amorphous In-Ga-Zn oxide (In:Ga:Zn = 2:1:1), H that isn't a hydroxyl's at an O vacancy holding one H (charge 0; with one electron trapped on metals) / LAK on r2SCAN geometries (remark: not checked against measurements; a learned potential made the glass; such forms are almost never the stable ones; some sites may ionize in a larger cell; some sites ionize in HSE06) / mean ¹H A_iso over 4 sites 79 MHz / isotropic part of the hydrogen-1 hyperfine tensor (lowest of 4 sites) 9 MHz / maximum isotropic ¹H hyperfine coupling constant over 4 sites 215 MHz / SD (1σ) of ¹H a_iso over 4 sites 96 MHz
O vacancy near the interface of monoclinic-phase ZrO2(001) on an amorphous SiO2 layer, distance to interface 1 = 4.9 Å, in a-SiO2, Si coordination number 2 / HSE06 (remark: one site in one model; a metastable level; this method missed its lab check) / trap energy E_T − E_V for the +1/0 transition, with respect to the a-SiO2 valence band 1.80 eV / energy from the +1/0 transition level up to the amorphous SiO2 CBM 5.67 eV
amorphous In-Ga-Zn-O (In:Ga:Zn = 4:1:1), O atom (bonded to 2 In and 2 Ga; 2.84 Å from the defect) at an O vacancy holding one H (charge +1; as H on metal; the missing O was bonded to 2 In and 2 Ga; nearest metals Ga at 1.8 Å, Ga at 2.0 Å, In at 2.3 Å, In at 2.4 Å and Ga at 3.4 Å) / LAK on r2SCAN geometries (remark: such values missed their lab check; a learned potential made the glass) / ¹⁷O quadrupolar coupling constant C_Q -2.31 MHz
the gas-phase dissociation GaF3(CO) → GaF3 + CO / r2SCAN-D4//ωB97X-D3(BJ) (remark: not checked against measurements) / bond dissociation energy (BDE) at 0 K 0.56 eV